First-principles data

Task: estimate the r2SCAN+rVV10 result for ZrO2 with the antipolar Pbca structure (epitaxially strained to the (011) plane of the polar phase at -3% biaxial strain, in its own lowest-energy orientation).
Answer: Zr effective coordination number 6.8, mean bond length at Zr sites 2.129 Å, O effective coordination number 3.4 and mean bond length at O sites 2.127 Å